First-principles data

With r²SCAN, we obtain for a pair made of the oxygen interstitial and the hydrogen interstitial in 4H-carborundum (polytype 4H, total charge Q = +1, local symmetry Cs) a d(H–C) at the defect of 1.089 Å, a d(O–C) at the defect of 1.417 Å and a total magnetic moment (spin contribution) of 0 μB.